Computed values

Crystal, Space group, Case, Functional, Remark, Result
diffusion of the Al self-interstitial along the coincidence interface of NiAl(110) with O-terminated α-quartz SiO2(0001), -, "15:8 heterointerface supercell, azimuthal angle 30°, misfit strain of 2.9% and 0.8% accommodated in SiO2", r²SCAN, this method missed its lab check; an idealized interface, migration barrier (along [001]) 1.60 eV; migration barrier (along [1-10]) 2.06 eV
Ti2CN, #141, "vacancy-assisted Re migration, alloy with ordered site occupancy, diffusing atom at a Ti lattice site, forming a pair with a missing Ti atom", RPBE on r²SCAN geometries, not checked against measurements; activation energies built on it missed their lab check, migration barrier (along [100]) 4.16 eV; upper bound on the migration barrier (in all three dimensions) 4.63 eV; top of the highest hop in which the guest moves (above the lowest guest-vacancy pair) 4.16 eV
diffusion of the interstitial F along the coincidence interface of Al-terminated θ-CuAl2(001) with O-terminated α-quartz SiO2(0001), -, "matched at 3:5 surface cells, rotated by 15°, SiO2 strained by 3.5% and -0.4%", RPBE, the same calculation in r2SCAN missed its lab check; an idealized interface, "migration barrier (along [010]) 1.72 eV; migration barrier (along [-100]) 1.72 eV; migration barrier in the easiest direction minus the bulk's 1.45 eV; migration barrier in the easiest direction minus the bulk's, plus the segregation energy -0.35 eV"
Al3Ru2, #139, "vacancy-assisted K migration, Al-site substitutional–vacancy pair, vacancy also on the Al site", r²SCAN, not checked against measurements; an upper bound; activation energies built on it missed their lab check, migration barrier (within the (001) plane) 2.21 eV; upper bound on the migration barrier (in all three dimensions) 4.24 eV
the Nb vacancy on Si-terminated C40 NbSi2(10-12), -, "ideal cut, lowest-energy termination", RPBE, the same calculation in r2SCAN missed its lab check on pure metals' adatoms; a lower path may exist; may depend on the cell's size; uses lower magnetic states in which it wasn't relaxed; this ideal face wouldn't be stable in equilibrium, "migration barrier (along [010]) 3.32 eV; activation energy of diffusion, formation plus migration (along [010], stoichiometric crystal at 300 °C) 4.41 eV; migration barrier (across [010]) 3.31 eV; activation energy of diffusion, formation plus migration (across [010], stoichiometric crystal at 300 °C) 4.41 eV"
diffusion of the pair of substitutional Mo and a vacancy on Ti sites along the (011) twin boundary in C54 TiSi2, -, axes ordered a < b < c, GGA-PBEsol, not checked against measurements; a path might leave an antisite behind, "migration barrier (along [100]) 4.98 eV; migration barrier in the easiest direction minus the bulk's -0.76 eV; migration barrier in the easiest direction minus the bulk's, plus the segregation energy -1.06 eV"
tantalum(III) nitride (TaN), #187, "vacancy-assisted K migration, Ta-site substitutional–vacancy pair, vacancy also on the Ta site", r²SCAN, not checked against measurements; a structure wasn't relaxed in its final electronic state; activation energies built on it missed their lab check, migration barrier (within the (001) plane) 3.96 eV; upper bound on the migration barrier (in all three dimensions) 4.31 eV; top of the highest hop in which the guest moves (above the lowest guest-vacancy pair) 0.28 eV
hafnium(IV) carbide (HfC), #225, "vacancy-assisted Os migration, C-site substitutional–vacancy pair, vacancy also on the C site", r²SCAN, not checked against measurements; activation energies built on it missed their lab check, migration barrier (in all three dimensions) 2.87 eV; top of the highest hop in which the guest moves (above the lowest guest-vacancy pair) 0.60 eV
molybdenum monocarbide (MoC), #187, interstitial Sn diffusion, PBEsol on r²SCAN geometries, not checked against measurements, migration barrier (within the (001) plane) 3.35 eV; upper bound on the migration barrier (in all three dimensions) 4.81 eV; solution energy at the highest saddle (against bulk Sn) 14.52 eV
titanium monosilicide (TiSi), #62, "vacancy-assisted Cu migration, Si-site substitution plus Si vacancy, b < c < a cell convention", r²SCAN, not checked against measurements; an upper bound; activation energies built on it missed their lab check, migration barrier (along [010]) 2.97 eV; upper bound on the migration barrier (in all three dimensions) 2.99 eV
diffusion of the pair of substitutional Ni and a vacancy on Si sites in bulk C11b MoSi2, -, -, RPBE, not checked against measurements, migration barrier 0.42 eV
titanium(III) nitride (TiN), #225, interstitial Cd diffusion, PBEsol on r²SCAN geometries, not checked against measurements, migration barrier (in all three dimensions) 0.55 eV; solution energy at the highest saddle (against bulk Cd) 14.79 eV
diffusion of the pair of substitutional Co and a vacancy on Si sites along the (114)[1-10] symmetric tilt grain boundary in C11b WSi2, -, -, RPBE, not checked against measurements, "migration barrier (along [1-10]) 2.19 eV; migration barrier (along [22-1]) 4.08 eV; migration barrier in the easiest direction minus the bulk's 1.81 eV; migration barrier in the easiest direction minus the bulk's, plus the segregation energy -2.32 eV"
titanium carbosilicide (Ti3SiC2), #194, "vacancy-assisted Be migration, Si-site substitutional–vacancy pair, vacancy also on the Si site", r²SCAN, not checked against measurements; activation energies built on it missed their lab check, migration barrier (within the (001) plane) 0.78 eV; top of the highest hop in which the guest moves (above the lowest guest-vacancy pair) 0.78 eV
molybdenum mononitride (MoN), #62, "interstitial Sn diffusion, cell edges ordered b < c < a", PBEsol on r²SCAN geometries, "not checked against measurements; the perfect host can distort, which makes this less sure", migration barrier (along [010]) 3.11 eV; migration barrier (in all three dimensions) 3.56 eV; solution energy at the highest saddle (against bulk Sn) 14.10 eV
α-titanium, -, "diffusion of the Ni_Ti-V_Ti complex, path: the lowest for long-range travel within one plane", RPBE, -, migration barrier 0.70 eV